Simulation summary

CaLiRb2Cl5 in Cmc21, no. 36 / r2SCAN+rVV10 / mean atoms-in-molecules (AIM) charge on Rb 0.86 e / mean atoms-in-molecules (AIM) charge on Li 0.90 e / mean atoms-in-molecules (AIM) charge on Ca 1.59 e / mean atoms-in-molecules (AIM) charge on Cl -0.84 e
TlAtBr4 in C2/c / r2SCAN+rVV10 / mean atoms-in-molecules (AIM) charge on Tl 1.12 e / mean atoms-in-molecules (AIM) charge on At 0.38 e / mean atoms-in-molecules (AIM) charge on Br -0.38 e
La4As2N2Se in C2/m, no. 12 / r2SCAN+rVV10 / mean atoms-in-molecules (AIM) charge on La 1.76 e / mean atoms-in-molecules (AIM) charge on As -1.19 e / mean atoms-in-molecules (AIM) charge on N -1.65 e / mean atoms-in-molecules (AIM) charge on Se -1.35 e
KHC4O4F2 in Pbcm, no. 57 / r2SCAN+rVV10 / mean atoms-in-molecules (AIM) charge on K 0.90 e / mean atoms-in-molecules (AIM) charge on H 0.65 e / mean atoms-in-molecules (AIM) charge on C 1.19 e / mean atoms-in-molecules (AIM) charge on O -1.25 e / mean atoms-in-molecules (AIM) charge on F -0.67 e
IrRh3Y4 in P4/mmm, no. 123 / r²SCAN / mean atoms-in-molecules (AIM) charge on Y 1.63 e / mean atoms-in-molecules (AIM) charge on Rh -1.52 e / mean atoms-in-molecules (AIM) charge on Ir -1.97 e
Sc2SbS in Pnma, no. 62 / r²SCAN / mean atoms-in-molecules (AIM) charge on Sc 1.61 e / mean atoms-in-molecules (AIM) charge on Sb -1.73 e / mean atoms-in-molecules (AIM) charge on S -1.49 e
RuMgP in P-62m, no. 189 / r²SCAN / mean atoms-in-molecules (AIM) charge on Mg 1.66 e / mean atoms-in-molecules (AIM) charge on Ru -0.50 e / mean atoms-in-molecules (AIM) charge on P -1.16 e
Sc5Sb2 in Cmcm, no. 63 / r²SCAN / mean atoms-in-molecules (AIM) charge on Sc 0.91 e / mean atoms-in-molecules (AIM) charge on Sb -2.16 e
Pt3ZnB in R-3m / r²SCAN / mean atoms-in-molecules (AIM) charge on Pt -0.40 e / mean atoms-in-molecules (AIM) charge on Zn 0.69 e / mean atoms-in-molecules (AIM) charge on B 0.50 e
PaNa3I6Br2 in C2/m, no. 12 / r2SCAN+rVV10 / mean atoms-in-molecules (AIM) charge on Na 0.87 e / mean atoms-in-molecules (AIM) charge on Pa 2.16 e / mean atoms-in-molecules (AIM) charge on I -0.51 e / mean atoms-in-molecules (AIM) charge on Br -0.85 e
Ca5AsN5 in Pbcm, no. 57 / r²SCAN / mean atoms-in-molecules (AIM) charge on Ca 1.44 e / mean atoms-in-molecules (AIM) charge on As 2.05 e / mean atoms-in-molecules (AIM) charge on N -1.85 e
ordered CaIn1.5Ga0.5 in P3m1, no. 156 / r²SCAN / mean atoms-in-molecules (AIM) charge on Ca 1.34 e / mean atoms-in-molecules (AIM) charge on In -0.64 e / mean atoms-in-molecules (AIM) charge on Ga -0.75 e
AgPtSb6 in C2/m, no. 12 / r2SCAN+rVV10 / mean atoms-in-molecules (AIM) charge on Pt -0.86 e / mean atoms-in-molecules (AIM) charge on Ag -0.13 e / mean atoms-in-molecules (AIM) charge on Sb 0.16 e
Zr4ScS8 in R-3m, no. 166 / r²SCAN / mean atoms-in-molecules (AIM) charge on Sc 1.78 e / mean atoms-in-molecules (AIM) charge on Zr 2.03 e / mean atoms-in-molecules (AIM) charge on S -1.24 e
PdRuLiSi in F-43m, no. 216 / r²SCAN / mean atoms-in-molecules (AIM) charge on Li 0.83 e / mean atoms-in-molecules (AIM) charge on Ru -0.69 e / mean atoms-in-molecules (AIM) charge on Pd -0.75 e / mean atoms-in-molecules (AIM) charge on Si 0.60 e
AlIn2Ag in R3m, no. 160 / r²SCAN / mean atoms-in-molecules (AIM) charge on Ag -0.72 e / mean atoms-in-molecules (AIM) charge on In -0.06 e / mean atoms-in-molecules (AIM) charge on Al 0.85 e
Ti2MoAl in P4/mmm / r²SCAN / mean atoms-in-molecules (AIM) charge on Ti 1.05 e / mean atoms-in-molecules (AIM) charge on Mo -1.34 e / mean atoms-in-molecules (AIM) charge on Al -0.76 e
BaRu2O8 in C2/m / r²SCAN / mean atoms-in-molecules (AIM) charge on Ba 1.72 e / mean atoms-in-molecules (AIM) charge on Ru 2.26 e / mean atoms-in-molecules (AIM) charge on O -0.78 e
C15H18N2O5 in P-1 / r2SCAN+rVV10 / mean atoms-in-molecules (AIM) charge on C 0.25 e / mean atoms-in-molecules (AIM) charge on H 0.28 e / mean atoms-in-molecules (AIM) charge on O -1.25 e / mean atoms-in-molecules (AIM) charge on N -1.32 e
Ag2Si2O5 in Pbcn, no. 60 / r²SCAN / mean atoms-in-molecules (AIM) charge on Ag 0.65 e / mean atoms-in-molecules (AIM) charge on Si 3.34 e / mean atoms-in-molecules (AIM) charge on O -1.60 e
ordered Sr0.25Ca0.75Rh2 in R3m, no. 160 / r²SCAN / mean atoms-in-molecules (AIM) charge on Sr 1.27 e / mean atoms-in-molecules (AIM) charge on Ca 1.34 e / mean atoms-in-molecules (AIM) charge on Rh -0.66 e
MnZnO3 in Pnma, no. 62 / r2SCAN+U / mean atoms-in-molecules (AIM) charge on Zn 1.34 e / mean atoms-in-molecules (AIM) charge on Mn 2.01 e / mean atoms-in-molecules (AIM) charge on O -1.12 e
TiAg3S4 in I-42m, no. 121 / r²SCAN / mean atoms-in-molecules (AIM) charge on Ag 0.51 e / mean atoms-in-molecules (AIM) charge on Ti 1.79 e / mean atoms-in-molecules (AIM) charge on S -0.83 e
AlAu3Y2 in Fmmm, no. 69 / r²SCAN / mean atoms-in-molecules (AIM) charge on Y 1.78 e / mean atoms-in-molecules (AIM) charge on Au -1.61 e / mean atoms-in-molecules (AIM) charge on Al 1.27 e
CuPt2Y in P4/mmm, no. 123 / r²SCAN / mean atoms-in-molecules (AIM) charge on Y 1.76 e / mean atoms-in-molecules (AIM) charge on Pt -0.92 e / mean atoms-in-molecules (AIM) charge on Cu 0.08 e
BiLi2Na in Fm-3m, no. 225 / r²SCAN / mean atoms-in-molecules (AIM) charge on Na 0.79 e / mean atoms-in-molecules (AIM) charge on Li 0.86 e / mean atoms-in-molecules (AIM) charge on Bi -2.51 e
C12H12NaO12Tb in C2221 / r2SCAN+rVV10 / mean atoms-in-molecules (AIM) charge on Na 0.91 e / mean atoms-in-molecules (AIM) charge on Tb 2.30 e / mean atoms-in-molecules (AIM) charge on H 0.36 e / mean atoms-in-molecules (AIM) charge on C 0.64 e / mean atoms-in-molecules (AIM) charge on O -1.27 e
TiFe2CeO6 in P21/c, no. 14 / r2SCAN+U / mean atoms-in-molecules (AIM) charge on Ce 2.37 e / mean atoms-in-molecules (AIM) charge on Fe 1.46 e / mean atoms-in-molecules (AIM) charge on Ti 2.41 e / mean atoms-in-molecules (AIM) charge on O -1.28 e
PbLi4GeO6 in C2, no. 5 / r²SCAN / mean atoms-in-molecules (AIM) charge on Li 0.90 e / mean atoms-in-molecules (AIM) charge on Pb 2.09 e / mean atoms-in-molecules (AIM) charge on Ge 2.46 e / mean atoms-in-molecules (AIM) charge on O -1.36 e
La2Ni2Ga3Sn in Cmmm / r²SCAN / mean atoms-in-molecules (AIM) charge on La 1.49 e / mean atoms-in-molecules (AIM) charge on Ni -0.62 e / mean atoms-in-molecules (AIM) charge on Ga -0.50 e / mean atoms-in-molecules (AIM) charge on Sn -0.23 e
Ga2Pd4LaCa2 in C2/m, no. 12 / r²SCAN / mean atoms-in-molecules (AIM) charge on Ca 1.36 e / mean atoms-in-molecules (AIM) charge on La 1.54 e / mean atoms-in-molecules (AIM) charge on Pd -1.06 e / mean atoms-in-molecules (AIM) charge on Ga -0.02 e
Rh5Eu2B4 in Fmmm, no. 69 / r²SCAN / mean atoms-in-molecules (AIM) charge on Eu 1.40 e / mean atoms-in-molecules (AIM) charge on Rh -0.46 e / mean atoms-in-molecules (AIM) charge on B -0.12 e